First-principles data

When a Ga atom (bonded to 4 O; 2.81 Å from the defect) at interstitial H (charge -1; as H on metal; nearest metals In at 1.8 Å, In at 2.0 Å, Ga at 2.8 Å, Ga at 2.8 Å and In at 3.2 Å) in amorphous ternary oxide containing indium and gallium in a mole ratio of 1 to 5 is calculated with LAK on r²SCAN geometries (remark: such values missed their lab check; a learned potential made the glass; usually not the lowest form at this charge; includes a lasting rearrangement of the glass), the C_Q (e²qQ/h) of ⁷¹Ga is -18.2 MHz.